Calculated properties

When FrLuS2 (space group No. 194) is calculated with DFT-PBEsol, the bulk modulus is 48 GPa.
We ran DFT-HSE06 on V4MoAl (space group P4/mmm) and found that its bulk modulus is 194 GPa.
When SrRh2Zn (space group No. 166) is calculated with optPBE-vdW, the bulk modulus is 72 GPa.
We ran PET-OMAD-S (machine-learned potential) on ScAgSe2 (space group P-3m1) and found that its bulk modulus is 71 GPa.
When Ba4H4At3I (space group No. 107) is calculated with optB88-vdW, the bulk modulus is 26 GPa.
We ran PET-OMat-S (machine-learned potential) on W2CuRh (space group No. 25) and found that its bulk modulus is 245 GPa.
We ran DFT-PBEsol on Mn3Fe2 (space group No. 123) and found that its bulk modulus is 241 GPa.
We ran MACE-MPA-0 (machine-learned potential) on Y4AsP2Te (space group Cmmm) and found that its bulk modulus is 79 GPa.